DFT results

We ran RPBE on Co substituting for Sc at the coincidence interface of Al3Sc(111) with Ti-terminated TiN(111) (one solute atom per 0.87 nm², matched at 1:4 surface cells, rotated by 0°, TiN strained by -3.4% and -3.4%) (remark: not checked against measurements; an idealized interface, with no sites tried inside the TiN) and found that its segregation energy at the most stable site, relative to a substitutional site in bulk Al3Sc (negative = favorable segregation) is -0.84 eV.
We ran RPBE on the Ti-for-Sc substitution at the coincidence-type interphase boundary between (111)-oriented Al3Sc and (0001)-oriented Ru (one impurity atom per 0.87 nm², near-coincidence match of 3:13 surface cells, in-plane rotation 16.1°, misfit accommodated by straining the ruthenium 2.7% and 2.7%) (remark: not checked against measurements; an idealized interface, with no sites tried inside the Ru) and found that its segregation energy at the most stable site, relative to a substitutional site in bulk Al3Sc (negative = favorable segregation) is -0.31 eV.
We ran r²SCAN on substitutional Zn on the Al site at the Σ5 (310)[001] symmetric tilt grain boundary in L1₂-ordered Al3Sc (solute swapped for an Al atom 1.9 Å from the plane of the boundary, one per 1.06 nm² of boundary area) (remark: not checked against measurements) and found that its impurity segregation energy with respect to a substitutional lattice site in bulk Al3Sc (negative if bound) is -0.21 eV.